First-principles data

* MgPt3TlSb (P63/mmc): r2SCAN+rVV10 formation energy from the elements -0.4 eV/atom
* NaCl-type PaAs: r²SCAN formation energy from the elements -1.2 eV/atom
* Ge7 Hf1 Se7 Y13 (C2, No. 5): HSE06 formation energy from the elements -1.6 eV/atom
* platinum titanium sulfide (PtTiS₄) (P2/m, No. 10): r2SCAN+rVV10 formation energy from the elements -0.9 eV/atom
* C15 LuRh₂ (Fd3̄m, No. 227): r²SCAN formation energy from the elements -0.8 eV/atom
* TaMoBC (Cmcm): r²SCAN formation energy from the elements -0.7 eV/atom
* copper vanadium oxide (CuVO₃) (C2/m, No. 12): HSE06 formation energy from the elements -1.8 eV/atom
* Mo4SiB4 (P-4m2): r²SCAN formation energy from the elements -0.4 eV/atom
* Cs₃Bi (cesium bismuthide) (Pm3̄m, No. 221): HSE06 formation energy from the elements -0.2 eV/atom
* tungsten aluminum silicide (W₃Al₂Si₄) (C2, No. 5): r²SCAN formation energy from the elements -0.3 eV/atom
* potassium copper hafnium selenide (KCuHfSe₃) (P2₁/m, No. 11): r²SCAN formation energy from the elements -1.3 eV/atom
* MgIn3As3Te (R3m): r2SCAN+rVV10 formation energy from the elements -0.5 eV/atom